Calculated properties

Compound & Space group & System & Theory & Bulk modulus B$_0$ [GPa] \\
\hline
HfPtGe & Pnma & on the lattice of WPtGe & PET-MAD-S 1.6 (machine-learned potential) & 249 \\
Ir$_9$Co$_2$Rh & P4/mmm, no. 123 & - & MACE-MPA-0 (machine-learned potential) & 360 \\
TaRu4Au & F-43m & on the lattice of TaFe4Au & DFT-r2SCAN & 466 \\
ordered SnTe$_{0.25}$S$_{1.75}$ & P3m1, no. 156 & - & rVV10 & 33 \\